Q: What does DFT-r2SCAN give for Mg₄PtAg (C2/m)?
A: The states at the Fermi level is 0.28 per eV per atom.

Task: estimate the DFT-r2SCAN result for Zr₂Ni₉Cu (P4/mmm).
Answer: states at the Fermi level 0.53 per eV per atom

Task: estimate the r²SCAN+rVV10 result for Te₃Se (Pmmn).
Answer: states at the Fermi level 0.24 per eV per atom

Q: What does DFT-r2SCAN give for ScNi₂Ir (P4/mmm)?
A: The states at the Fermi level is 0.72 per eV per atom.